Simulation summary

Formula, Space group, Method, Reflectance (450 nm) [%], Reflectance (550 nm) [%], Reflectance (633 nm) [%], Reflectance (650 nm) [%]
tetragonal Sc2Rh2Au, No. 127, r²SCAN, 51, 54, 58, 59
ZrFe4Sn, F-43m, r²SCAN, 53, 60, 63, 63
tetragonal Rh2AuGa2, No. 127, r²SCAN, 39, 49, 57, 59
tetragonal Nb5Mo4Rh, No. 123, r²SCAN, 56, 60, 65, 66
hexagonal Ti6BeSb2, No. 189, r²SCAN, 50, 48, 52, 52
hexagonal Y3PdAg2In3, No. 189, r²SCAN, 42, 49, 51, 52
La6PdZn5, Cmmm, r²SCAN, 59, 59, 57, 57
orthorhombic Sr2PtGa3, No. 69, r²SCAN, 51, 65, 64, 63
tetragonal Sr2Ir4ZnGe3, No. 115, r²SCAN, 55, 54, 53, 53
orthorhombic SrMnN3, No. 63, r²SCAN, 37, 50, 46, 46
tetragonal V3Mo2Fe, No. 123, r²SCAN, 57, 60, 61, 62
hexagonal La3NiAl3Sn2, No. 189, r²SCAN, 52, 50, 53, 53
hexagonal LaAg2In, No. 194, r²SCAN, 44, 51, 54, 55
tetragonal MgRu2Sn2, No. 127, r²SCAN, 37, 48, 50, 50
rocksalt scandium bismuthide, No. 225, r2SCAN+rVV10, 48, 47, 47, 47
orthorhombic NbRuIrPt, No. 47, r²SCAN, 65, 64, 64, 64
tetragonal La2Cu3InAl4, No. 115, r²SCAN, 55, 53, 51, 50
hexagonal KTaSe3, No. 186, r2SCAN+rVV10, 32, 43, 38, 37
orthorhombic YbCo2Al8, No. 55, r²SCAN, 51, 53, 55, 55
CeIr2Si, I41/amd, r²SCAN, 55, 55, 54, 54
monoclinic La6Ge2PSe3, No. 12, r2SCAN+rVV10, 32, 28, 28, 29
tetragonal Y2SnTe, No. 123, r2SCAN+rVV10, 36, 36, 36, 36
orthorhombic Pr3Cu4Sn4, No. 71, r²SCAN, 49, 48, 47, 47
tetragonal Ba2AgGa4Sn3, No. 115, r²SCAN, 57, 55, 54, 55